Calculations on SO2 adsorbed on bare CoSi2(111), ending in a Si-Co-Si trilayer (coverage 0.91 per nm², intact) with rev-vdW-DF2 (remark: not checked against measurements) yield an adsorption energy (negative if bound) of -2.22 eV.
Calculations on a gain peak (mostly the bend of NH bonded to Hf and Si) in the infrared difference spectrum (after less before, reacting groups only, field normal to the surface, 20 cm-1 line width) of the step N-H* + Hf(NEtMe)4 → N-Hf(NEtMe)3* + HNEtMe on (101) surface of α-cristobalite SiO2 with 4.9 NH2 groups per nm² (1.6 nm² cell) with r2SCAN+rVV10 (remark: not checked against measurements; one of several forms of this termination; the product may have lower forms) yield an infrared intensity gained (per cell, as that of one line of the same height) of 110 km/mol.
With DD-PBE0 + transition-state theory with r2SCAN prefactors, we obtain for interstitial H in amorphous In-Ga-Zn oxide (In:Ga:Zn = 1:1:2) (162-atom sample no. 6) (remark: a learned potential made the glass; the activation energy is too high, to judge by measurements) an activation energy of the defect's diffusivity (charge +1, 100 to 400 °C) of 1.28 eV and a log10 of the diffusivity's Arrhenius prefactor in cm²/s (charge +1, 100 to 400 °C) of -0.8.
With ωB97M-V//ωB97X-D3(BJ), we obtain for the gas-phase dissociative electron attachment e⁻ + 4-NCC6H4NH2 → C7H4N⁻ (SMILES N#Cc1cc[c]cc1) + NH2 (parent molecule: 4-aminobenzonitrile) (remark: not checked against measurements) a thermochemical threshold energy at 0 K of 2.77 eV.
With rev-vdW-DF2, we obtain for the reaction CH3OH* → CH3* + OH* on Mo/N-terminated β-Mo2N(001) a C-O distance in the transition state (breaking bond) of 2.07 Å, a magnitude of the transition state's imaginary frequency (rigid slab) of 502 cm-1, a net Bader charge on the adsorbate in the transition state of -0.41 e and a zero-point correction to the forward barrier of -0.16 eV.
Calculations on the O-transfer step from adsorbed CH2CO to the Mo(110) surface, CH2CO* → CH2C* + O* with harmonic transition-state theory on r2SCAN+rVV10//rev-vdW-DF2 (remark: the same calculation in rev-vdW-DF2 missed its lab check on barriers) yield a log10 of the forward rate constant in s⁻¹ (200 °C) of 8.9, a log10 of the forward rate constant in s⁻¹ (300 °C) of 9.7, a log10 of the forward rate constant in s⁻¹ (400 °C) of 10.2, a log10 of the backward rate constant in s⁻¹ (300 °C, per site at unit coverages) of -6.2 and a log10 of the reaction probability per collision from the gas (300 °C) of 0.0.
Calculations on monoclinic P21/c Hf0.5Zr0.5O2 with 12.5% cation-site Gd doping and 3.12% of O sites vacant for charge compensation (clamped to the polar phase's (001) plane at 0% biaxial strain, in its own lowest orientation, one quasi-random Hf14Zr14Gd4O62 cell) with r2SCAN+rVV10 yield a mean Born effective charge of Gd of 3.99 e, a mean Born effective charge of Hf of 5.12 e, a mean Born effective charge of Zr of 5.19 e and a mean Born effective charge of O of -2.59 e.
With scalar-relativistic ωB97M-V, we obtain for an isolated pair of neutral Rb and Au atoms (lowest electronic state found, spin-unrestricted) (remark: unlike r2SCAN's) a net number of unpaired spins (0.45 Å apart) of 2 and a net number of unpaired spins (0.7 Å apart) of 0.00.
With ωB97M-V//ωB97X-D3(BJ), we obtain for the gas-phase dissociation AlBr3(CO)⁺ → AlBr3 + CO⁺ (remark: not checked against measurements) a dissociation energy at 0 K of 4.67 eV.
Calculations on the reaction Si-H* + SiHCl3 → Si-SiHCl2* + HCl (ligand exchange on a hydrogen-ended surface) on Si(100)-(2×1), with one H on each dimer atom (1.18 nm² cell) with transition-state theory on r2SCAN+rVV10 (remark: not checked against measurements) yield a log10 of the rate constant of crossing the barrier in s⁻¹ (from the adsorbed state, 300 °C) of -3.8 and a log10 of the rate constant of crossing the barrier in s⁻¹ (from the adsorbed state, 400 °C) of -1.3.
Calculations on an intermediate of the gas-phase ligand exchange AlCl3 + Al(N(CH3)2)3 → Al(N(CH3)2)Cl2 + Al(N(CH3)2)2Cl (singlet, with both the old and the new bonds) with ωB97M-V//ωB97X-D3(BJ) (remark: not checked against measurements) yield an enthalpy at 298 K relative to the separated reactants of -208.7 kJ/mol.
Calculations on an O atom (bonded to 2 Ga and 1 Zn; 3.17 Å from the defect) at an O vacancy holding one H (charge +1; as H on metal; the missing O was bonded to 3 Ga; nearest metals Ga at 1.9 Å, Ga at 2.4 Å, Ga at 2.6 Å, Ga at 3.0 Å and Zn at 3.3 Å) in amorphous Ga-Zn oxide (Ga:Zn = 2:1) with r2SCAN (remark: such values missed their lab check; a learned potential made the glass; includes a lasting rearrangement of the glass) yield a quadrupole coupling C_Q of ¹⁷O of 4.27 MHz and a field-gradient asymmetry η of 0.68.